Computed values

NiPt$_4$Co$_5$ (Pmmm) / PBEsol+DMFT / largest lasting moment of a d shell in the paramagnet 1.198 μB / largest instantaneous moment of a d shell 1.760 μB / mass enhancement of the quasiparticles 2.628